Simulation summary

PBEsol predicts that the (100) surface of USbTe (space group P4/nmm) (8.5 Å film) has an E_surf of 0.97 J/m^2.

PBEsol gives the neutral tungsten vacancy (site 2 of 3) in Ti3W3Al2C4 (space group P3m1) (48-atom cell) a mean density of states in a window of roughly ±0.4 eV centred on E_F of 0.408 states/eV per atom.

ωB97X gives As substituting for P in Mg3Pb3P2TeO14 (space group P321) (1 in 4) a calculated widest gap in the density of states around E_F of 9.538 eV and a calculated HOMO-LUMO gap of 9.538 eV. Experimentally, undoped Mg3Pb3P2TeO14 (trigonal, P321) has a band gap of 4.96 eV.

r2SCAN gives neutral tin on the gold site in Ni5AuSn2 (space group Ama2) (48-atom cell) an average nearest-neighbor outward relaxation at the defect site of 0.010 Å and a max. displacement of host atoms of 0.162 Å.

r2SCAN gives Sc6Ga2O (space group Fm-3m) a unit-cell edge length a of 8.741 Å, a D_calc of 4.229 g/cc, a mean nearest-neighbor separation of 2.377 Å and an average distance between Ga and its 12 nearest neighbours of 3.090 Å.

r2SCAN gives a neutral Se-on-Te antisite (site 1 of 4) in MgCd7Se4Te4 (space group P3m1) (48-atom cell, from the pure elements) a defect formation enthalpy ΔH_f of -0.43 eV.

PBEsol gives a (001)-cut slab of Ag4Cu (about 9 Å thick ({111} on the underlying cubic axes)) a calculated VBM–CBM gap of 0.00 eV.

r2SCAN+D3(BJ) gives a phosphorus-on-nitrogen substitution (next to 6 Sc) in Sc6AlN7 (space group R-3) (1 in 14) an energy of substitution of 4.02 eV.